compound & space group & system & theory & remark & result \\
\hline
MgPd2Sb & Fm-3m & Bi substituting for Sb, 1 in 8 & DFT-HSE06 & - & density of electronic states g(E) within roughly 0.4 eV on either side of the Fermi level 0.251 states/eV per atom \\
Ti$_3$Ni$_4$ & R-3 & chromium substituting for titanium, 1 in 12 & r²SCAN+rVV10 & - & density of electronic states g(E) within roughly 0.4 eV on either side of the Fermi level 0.757 states/eV per atom; degree of spin polarisation around E$_F$ 0.73 %; cell spin magnetic moment 3.216 μ_B; largest atomic spin magnetic moment 3.047 μ_B \\
IrInO4 & P2/c & - & DFT-r2SCAN & - & density of electronic states g(E) within roughly 0.4 eV on either side of the Fermi level 0.693 states/eV per atom \\
SrCaGaSi & Amm2 & neutral Sr vacancy, 28-atom cell & DFT-r2SCAN & - & density of electronic states g(E) within roughly 0.4 eV on either side of the Fermi level 0.415 states/eV per atom \\
Ti$_3$Ir$_2$Sn$_3$ & P-62m & tungsten substituting for titanium, 1 in 9 & DFT-PBEsol & doubtful: the average over energy may be far from the value at the Fermi level itself, and can even change the other way & density of electronic states g(E) within roughly 0.4 eV on either side of the Fermi level 0.694 states/eV per atom \\
ScTaCr$_4$ & F-43m & molybdenum substituting for tantalum, 25% Mo & TM & - & density of electronic states g(E) within roughly 0.4 eV on either side of the Fermi level 0.633 states/eV per atom \\
PdAu7Ag4 & P-1 & neutral Au vacancy (site 2 of 4), 24-atom cell & DFT (LDA) & - & density of electronic states g(E) within roughly 0.4 eV on either side of the Fermi level 0.291 states/eV per atom \\
W$_3$Mo$_5$ & Pmm2 & - & DFT-r2SCAN & - & density of electronic states g(E) within roughly 0.4 eV on either side of the Fermi level 0.527 states/eV per atom \\
TaPt$_6$Al & P4/mmm & - & DFT-HSE06 & - & density of electronic states g(E) within roughly 0.4 eV on either side of the Fermi level 0.170 states/eV per atom \\
VMo$_5$Ge$_2$ & P-4m2 & neutral vanadium antisite on the molybdenum site (next to 4 Ge, 8 Mo and 2 V), 32-atom cell & DFT-r2SCAN & - & density of electronic states g(E) within roughly 0.4 eV on either side of the Fermi level 0.497 states/eV per atom \\
MnFeIrAl & R3m & - & mBEEF & doubtful & density of electronic states g(E) within roughly 0.4 eV on either side of the Fermi level 0.558 states/eV per atom; largest atomic spin magnetic moment 3.244 μ_B \\
Hf$_3$Ge$_2$ & P4/mbm & antimony substituting for germanium, 1 in 12 & DFT-PBEsol & - & density of electronic states g(E) within roughly 0.4 eV on either side of the Fermi level 0.641 states/eV per atom \\
Zr3TiN4 & I4/mmm & C substituting for N (next to 1 Ti and 5 Zr), 1 in 16 & DFT-PBEsol & - & density of electronic states g(E) within roughly 0.4 eV on either side of the Fermi level 0.373 states/eV per atom \\
PdAl$_2$ & Fm-3m & scandium substituting for aluminum, 1 in 16 & r²SCAN-L & - & density of electronic states g(E) within roughly 0.4 eV on either side of the Fermi level 0.423 states/eV per atom \\
Nb$_7$Ru$_6$B$_8$ & P6/m & phosphorus substituting for boron (6-fold site), 1 in 16 & DFT-PBEsol & - & density of electronic states g(E) within roughly 0.4 eV on either side of the Fermi level 0.443 states/eV per atom \\
Mg$_{15}$AgSi$_8$ & Cm & - & HSEsol & - & density of electronic states g(E) within roughly 0.4 eV on either side of the Fermi level 0.192 states/eV per atom \\